Simulation summary

* tetragonal Ca2AgCu4As3 (space group P-4m2), neutral copper on the arsenic site (4-fold site), calculated in a cell of 30 atoms: r²SCAN D(E) averaged from about 0.4 eV below to about 0.4 eV above EF 0.279 states/eV per atom
* orthorhombic Ga2GeO5 (space group Pnnm), vanadium substitutional on germanium, 1/4 substitution: r²SCAN a-axis length 8.086 Å, b-axis lattice constant 8.350 Å, c-axis length 5.858 Å, ⟨d⟩ from the doped site to its 4 NNs 1.798 Å, change in cell volume per atom 0.612 %